First-principles data

HfO2 in Pca21, La on Hf's site next to Sr on Hf's site; DFT-HSE06 (remark: the host may rearrange around La_Hf–Sr_Hf(0)); defect magnetic moment μ in the q = 0 state 1 μB
GaN, calcium on the gallium site complexed with a beryllium interstitial; DFT-HSE06; defect magnetic moment μ in the q = +1 state 0 μB
alpha-quartz SiO2 in P3221, B on Si's site next to Ga on Si's site; DFT-HSE06; defect magnetic moment μ in the q = -1 state 1 μB; defect magnetic moment μ in the q = -2 state 0 μB
Si, substitutional gold complexed with a fluorine interstitial; DFT-HSE06 (remark: another spin is within 0.1 eV); defect magnetic moment μ in the q = 0 state 2 μB
alpha-Al₂O₃, oxygen self-interstitial; DFT-HSE06 (remark: the host may rearrange around O_i(+2); another spin is within 0.1 eV); defect magnetic moment μ in the q = +2 state 2 μB
4H-SiC, oxygen on the carbon site complexed with oxygen on the carbon site; DFT-HSE06 (remark: O_C–O_C(+4) may not be converged); defect magnetic moment μ in the q = +4 state 0 μB
β-Ga2O3 in C2/m, N on O's site next to Si on Ga's site; DFT-HSE06 (remark: N_O–Si_Ga(+5) is lower with its parts further apart; N_O–Si_Ga(+5) has rearranged away from the named sites; the host may rearrange around N_O–Si_Ga(+5); N_O–Si_Ga(+5) may not be converged); defect magnetic moment μ in the q = +5 state 1 μB